HfMnF6 (R-3, no. 148), point defect Nb_Hf, substitution level 1/4
functional: DD-r²SCANH
remark: doubtful
calculated widest gap in the density of states around E_F: 5.879 eV

SnPd8 (I4/mmm, no. 139)
functional: SevenNet-l3i5 (machine-learned potential)
lowest ω_opt(Γ) (< 0 if imaginary): 89.97 cm⁻¹

Sr4Ru2CoNiSi4 (I-42m)
functional: PBEsol+DMFT
maximum dynamically screened moment of a d shell in the paramagnetic state: 0.070 μ_B
largest instantaneous d-electron local moment: 1.385 μ_B
quasiparticle mass enhancement: 1.073

inverse Heusler CoFe2Ge, point defect Cu_Co, 12.5% Cu doping
functional: OFR2
DOS within ~0.4 eV of E_F: 0.505 states/eV per atom
spin polarisation in the vicinity of the Fermi level: 1.76 %
cell spin magnetic moment: 41.87 μ_B
largest local spin magnetic moment μ_spin: 2.677 μ_B

Sc6Ga2N (Fm-3m), (111) surface, 20.1 Å film
functional: DFT-r2SCAN
DOS within ~0.2 eV of E_F: 0.945 states/eV per atom

BaCaAsP (P3m1)
functional: MACE-MPA-0 (machine-learned potential)
volume: 30.0 A^3/atom

RuLa3 (Pnma, no. 62), point defect Zr_La (site 1 of 2), 4.17% Zr doping
functional: DFT-PBEsol
DOS within ~0.4 eV of E_F: 1.140 states/eV per atom

Zr2Zn3 (Fdd2), (100) surface, 9.3 Å film
functional: optPBE-vdW
remark: doubtful: it includes the strain energy of another functional's geometry
γ_surf: 1.68 J/m²

GaPt6Ba2As (R-3m, no. 166), point defect Ga_i⁰, relative to the pure elements, supercell of 30 atoms
functional: DFT-r2SCAN
formation energy E_f: 0.88 eV

USrO4 (R-3m, no. 166)
functional: DFT-HSE06
remark: doubtful
effective mass of electrons: 3.23 m0

InBi3S6 (Cmc2_1, no. 36), point defect P_S (site 1 of 4), substitution level 1/24
functional: DFT-r2SCAN
cell spin magnetic moment: 1 μ_B
largest local spin magnetic moment μ_spin: 0.416 μ_B

Fe14CoPt (Pm-3m), neutral Fe vacancy (site 1 of 3), 32-atom cell, from the pure elements
functional: GAM
remark: doubtful: it includes the strain energy of another functional's geometry
formation energy E_f: 2.72 eV

NiPt5GeSi2 (Amm2, no. 38)
functional: DFT-r2SCAN
formation energy: -0.51 eV/atom

NbW2ReSe8 (Imm2), neutral Re-on-Se antisite (site 1 of 4), 24-atom cell, from the pure elements
functional: vdW-DF-cx
remark: doubtful: it includes the strain energy of another functional's geometry
formation energy E_f: 5.88 eV

Pt2Au2Cu3 (P-1), neutral Pt-on-Cu antisite (next to 4 Au, 6 Cu and 2 Pt), 28-atom cell
functional: DFT-HSE06
DOS within ~0.4 eV of E_F: 0.294 states/eV per atom

Y2CS (P6_3/mmc, no. 194), (11-20) surface plane, 5.5 Å thick
functional: DFT-PBEsol
γ_surf: 1.76 J/m²

Al2Ag2Ba (P4/nmm, no. 129)
functional: PET-OMat-S (machine-learned potential)
remark: without LO-TO splitting
highest phonon wavenumber at q = 0 (without LO–TO splitting): 234 cm⁻¹

Fe2Mn5 (C2/c, no. 15), (001) surface plane, 6.2 Å thick
functional: DFT-PBEsol
remark: doubtful
average nearest-neighbor distance: 2.350 angstrom
z_max − z_min of the slab's atomic positions: 5.728 angstrom
minimum interatomic distance: 2.314 angstrom

Al3PdCa2 (R-3m, no. 166), point defect Al_Ca⁰, 24-atom supercell
functional: DFT-PBEsol
DOS within ~0.4 eV of E_F: 0.484 states/eV per atom

Mn4CaGe6 (I-42m, no. 121), (100) surface plane, 9.5 Å thick
functional: DFT-HSE06
calculated band-gap energy: 0.00 eV

MoTi8Si3C3 (Cmcm, no. 63), long dopant–dopant distance
functional: TPSS
DOS within ~0.4 eV of E_F: 0.562 states/eV per atom

NiY6Si2 (P-62m, no. 189)
functional: MACE-MPA-0 (machine-learned potential)
G_VRH: 22.59 GPa
aggregate Young's modulus Y (VRH): 60.28 GPa
C11: 95.86 GPa
C12: 47.68 GPa
C13: 50.22 GPa
C33: 66.31 GPa

Au8Ni4Ca (C2/m, no. 12), point defect Ca_Ni⁰, 26-atom supercell
functional: BEEF-vdW
DOS within ~0.4 eV of E_F: 0.657 states/eV per atom

B2CV6 (R-3, no. 148)
functional: SCAN
remark: doubtful: it includes the strain energy of another functional's geometry
ΔE_mix vs. P-3m1 CV2 and P-3m1 BV2: 5.550 meV/atom